Simulation summary

Calculations on Pb3Ge2Si in P3m1 with r2SCAN yield a formation energy of 0.29 eV per atom.
With WC, we obtain for BaSr3Pd in Pm-3m a formation energy of -0.25 eV per atom.
Calculations on HgIn2SeTe3 in P1 with r2SCAN yield a formation energy of -0.45 eV per atom.
With r2SCAN, we obtain for Ru3CuSi2 in P4/mmm a formation energy of -0.36 eV per atom.
Experimentally, ZrSi (phase not stated) has a formation enthalpy of -155 kJ/mol (298 K). With MS2, we obtain for β-ZrSi in Cmcm a formation energy of -0.90 eV per atom.
Calculations on CdRuF6 in R-3 with SevenNet-l3i5 (machine-learned potential) yield a formation energy of -1.95 eV per atom.
With LDA, we obtain for TiSi2C3 in P3m1 (remark: doubtful: it includes the strain energy of another functional's geometry) a formation energy of -0.15 eV per atom.
With r2SCAN, we obtain for In3Al3P5Sb in Cm a formation energy of -0.45 eV per atom.
Calculations on HfVN2 in P-6 with rev-vdW-DF2 (remark: doubtful: it includes the strain energy of another functional's geometry) yield a formation energy of -1.35 eV per atom.
Calculations on ordered HfS0.5Se1.5 in P-1 with rev-vdW-DF2 (remark: doubtful: it includes the strain energy of another functional's geometry) yield a formation energy of -1.46 eV per atom.
With r2SCAN, we obtain for MgRh2B2 in I4/mmm a formation energy of -0.49 eV per atom.
With PET-OMAD-S+D3(BJ) (machine-learned potential), we obtain for Ba4MgSe5 in R-3m a formation energy of -1.85 eV per atom.
With optB88-vdW, we obtain for CaRh2GaSi in I4mm a formation energy of -0.83 eV per atom.
Calculations on Zr3Ru2NiGa3 in P-62m with LDA (remark: doubtful: it includes the strain energy of another functional's geometry) yield a formation energy of -0.64 eV per atom.
With PBEsol, we obtain for Hf4InGaO2 in P-6m2 a formation energy of -1.32 eV per atom.
With PBEsol, we obtain for Ba2CrVSO5 in I4mm (remark: not the ground state) a formation energy of -2.25 eV per atom.
With r²SCAN+SOC, we obtain for Ta3Nb3CN2 in P3m1 a formation energy of -0.85 eV per atom.
Calculations on ordered Cd0.5Hg0.5O in R-3m with WC yield a formation energy of -0.78 eV per atom.
Calculations on Ba4SeS2Te in Pmmm with MACE-MPA-0 (machine-learned potential) yield a formation energy of -1.96 eV per atom.
Calculations on B4N2PAs in R3m with TM (remark: doubtful: it includes the strain energy of another functional's geometry) yield a formation energy of -0.12 eV per atom.
With r2SCAN, we obtain for YLiSTe in R-3m a formation energy of -1.81 eV per atom.
With PBEsol, we obtain for ordered Ni4Sn0.5Ge0.5 in C2/m a formation energy of 0.00 eV per atom.
Calculations on TiV4AlC2 in P-6m2 with WC (remark: doubtful: it includes the strain energy of another functional's geometry) yield a formation energy of -0.47 eV per atom.
With LDA, we obtain for Mg2PtSi2 in P4/mbm (remark: doubtful: it includes the strain energy of another functional's geometry) a formation energy of -0.50 eV per atom.